Computed values

formula  symmetry  theory  E_f [eV atom⁻¹]
hexagonal CuZrSn  #186  GGA-PBEsol  -0.45
trigonal BaScHg2Al2  #164  HSE  -0.46